Simulation summary

Task: estimate the DFT-r2SCAN result for CdHg₃Zn₃Te₇ (R3m) ((0001) biaxial strain, ε = -2.4%).
Answer: a 4.394 Å, c lattice constant 78.99 Å, density 6.803 g cm⁻³, mean distance to the closest neighbouring atom 2.710 Å, minimum first-shell distance around Cd 2.783 Å and distance from Cd to its farthest first-shell neighbor 2.808 Å

Q: What does DFT-r2SCAN give for Ta₄N₅ (I4/m) (-3% biaxial strain parallel to (100), zero out-of-plane strain)?
A: The mean distance to the closest neighbouring atom is 2.058 Å, the minimum first-shell distance around Ta is 2.030 Å and the distance from Ta to its farthest first-shell neighbor is 2.204 Å.

Q: What does DFT-HSE06 give for ScWN₃ (Pmc2₁)?
A: The computed lowest direct bandgap is 2.752 eV and the optical transition energy (median) is 5.777 eV.

Q: What does WC give for Pb₅S₂SeTe₂ (C2/m)?
A: The computed VBM–CBM gap is 0.52 eV.

Task: estimate the DFT-PBEsol result for Pt₅Al (Cmmm) (remark: doubtful: the average over energy may be far from the value at the Fermi level itself, and can even change the other way).
Answer: N(E) within ~0.2 eV of EF 0.817 states/eV per atom

Q: What does rev-vdW-DF2 give for HfTi₂SSe₅ (P3m1)?
A: The N(E) within ~0.2 eV of EF is 0.266 states/eV per atom.

Q: What does DFT-HSE06 give for MnFe₃Co₃Pt (P4mm) (remark: not the ground state; doubtful: it relaxed to a cell whose proportions differ from the given one's by over 8%)?
A: The N(E) within ~0.2 eV of EF is 0.312 states/eV per atom, the DOS spin polarization near EF is -35.59 % and the largest single-site spin moment (m_max) is 4.127 μB.

Task: estimate the DFT-PBEsol result for Al₂PAs (Pmn2₁).
Answer: isotropic aggregate VP 6.607 km/s, transverse sound velocity vt of the polycrystalline aggregate 3.651 km/s and θD from the mean sound velocity 434.6 K

Task: estimate the DFT-PBEsol result for Nb₄Si₄BiSb₃ (I4mm).
Answer: formation energy per atom -0.46 eV per atom

Task: estimate the DFT-HSE06 result for TiCr2S6 (C2/m) (+1.5% uniaxial strain along [010], other dimensions held).
Answer: computed VBM–CBM gap 0.00 eV

Task: estimate the SG4 result for Na₂SiS₃ (C2/m).
Answer: average electron effective mass 0.72 m0

Task: estimate the DFT (LDA) result for VCu₃ (P6₃/mmc).
Answer: N(E) within ~0.2 eV of EF 0.929 states/eV per atom and largest single-site spin moment (m_max) 1.806 μB

Q: What does DFT-r2SCAN give for CuGaCl₄ (I4̄)?
A: The lowest optical phonon frequency at Γ (imaginary shown as negative) is 54.48 cm^-1.

Task: estimate the DFT-r2SCAN result for Ag₃Cu₅ (P2/m) ((001) biaxial strain, ε = +3%).
Answer: computed VBM–CBM gap 0.00 eV

Q: What does OFR2 give for PtS (P4₂/m) ((100) biaxial strain, ε = -2%)?
A: The computed lowest direct bandgap is 0.262 eV.
As measured, unstrained PtS (tetragonal, B17, P42/mmc) has an optical gap of 0.8 eV (polycrystal).

Task: estimate the vdW-DF-cx result for CdMg3S2Te2 (R3m).
Answer: formation energy per atom -1.03 eV per atom

Task: estimate the WC result for Nb₃Au₂ (I4/mmm) (-1.5% [001] uniaxial strain).
Answer: N(E) within ~0.2 eV of EF 0.676 states/eV per atom

Q: What does DFT (LDA) give for Co₅Pb (Cmmm)?
A: The total magnetic moment per atom is 0.99 μ_B/atom.

Q: What does LAK give for BaLaTi2N5 (P4/mmm) (+1.5% uniaxial strain along [001])?
A: The N(E) within ~0.2 eV of EF is 0.543 states/eV per atom, the E_strained − E_unstrained is 1.912 meV atom⁻¹ and the longitudinal stress in uniaxial tension (+) or compression (−) is 3.112 GPa.

Q: What does OFR2 give for ScAgGa (P-6m2)?
A: The formation energy per atom is -0.47 eV per atom.

Q: What does DFT (LDA) give for CSe₂ (Pa3̄) (at a pressure of 1 GPa)?
A: The V/N is 24.1 Å^3/atom.

Q: What does DFT-HSE06 give for In₂CuSb (Amm2)?
A: The Fermi-surface average of vF is 8.034 10⁵ m/s.

Task: estimate the optB88-vdW result for Ti₄C₅ (I4/m) (in the Ti₄N₅ lattice).
Answer: N(E) within ~0.2 eV of EF 0.360 states/eV per atom

Task: estimate the HISS result for LaMnGe (Pmmn) (up-down-up-down spin configuration) (remark: doubtful: it includes the strain energy of another functional's geometry).
Answer: E − E(FM start) -488.9 meV per Mn atom